Simulation summary

Ba2PdZn6Ga in R-3m by r²SCAN => Ba 5d projected DOS at the Fermi level (states/eV per Ba atom) 0.83, Pd 4d projected DOS at the Fermi level (states/eV per Pd atom) 0.16, Zn 3d projected DOS at the Fermi level (states/eV per Zn atom) 0.008, Ga 4s projected DOS at the Fermi level (states/eV per Ga atom) 0.022, Ga 4p projected DOS at the Fermi level (states/eV per Ga atom) 0.50
Zr6RuBi2 in P-62m by r²SCAN => average interband dielectric loss factor ε″ over the 800–2500 nm band 36
monoclinic MnICl in P21/m by r²SCAN+U+rVV10 shifted to the HSE06 gap => refractive index n for 589 nm light polarised normal to (001) 2.03, n (E ∥ a, λ = 589 nm) 2.04, b-axis refractive index at 589 nm 2.08
MgP2 in P43212 by r²SCAN => hole effective mass in the ab plane 1.8 m0, m_h* along c 1.4 m0
orthorhombic HfTaCo2H6 in Amm2 by r²SCAN => DOS(E_F) 0.23 per eV per atom
monoclinic Pd8Si2S in C2/m by r²SCAN => electric field gradient (EFG) V_zz at silicon nuclei -0.81 ×10²¹ V/m², η_Q(Si) 0.99, electric field gradient (EFG) V_zz at sulfur nuclei 1.15 ×10²¹ V/m², η_Q(S) 0.25, absolute value of the nuclear quadrupole coupling constant of sulfur 1.93 MHz, position of the highest-frequency peak in the sulfur NQR spectrum 0.975 MHz
trigonal Rb3TlBe2F8 in P-3m1 by HSE06 => calculated min. direct gap 6.31 eV, calculated band gap including spin-orbit coupling 6.01 eV, calculated E_g^dir (with SOC) 6.04 eV
Ba3Ag4Al7 in C2/m by r²SCAN => optical reflectivity R at 450 nm 58 %, optical reflectivity R at 550 nm 57 %, optical reflectivity R at 633 nm 57 %, optical reflectivity R at 650 nm 57 %
rhombohedral YScAu4Ga2 in R-3m by r²SCAN => yttrium 4d occupation number per atom 2.2, mean energy of the filled yttrium 4d states measured from the Fermi level -3.02 eV, scandium 3d occupation number per atom 1.9, mean energy of the filled scandium 3d states measured from the Fermi level -2.94 eV, gold 5d occupation number per atom 9.6, mean energy of the filled gold 5d states measured from the Fermi level -5.08 eV
orthorhombic vanadium trifluoride oxide in P212121 by r²SCAN+rVV10 => n-type DOS effective mass 25 m0, CB effective density of states at room temperature 3.1e+21 cm^-3, energy difference between the first and second conduction bands 0.00 eV, hole effective mass 5.8 m0, m_h* (DOS) 5.7 m0, effective density of states in the valence band at room temperature 3.4e+20 cm^-3
orthorhombic Cs2PdTeS in Imm2 by r²SCAN+rVV10 => electron effective mass along a 0.71 m0, electron m* (∥ c) 1.0 m0, electron effective mass m_e* along the b direction 4.5 m0
Y3MgAl2 in P-3m1 by r²SCAN => DOS(E_F) 0.49 per eV per atom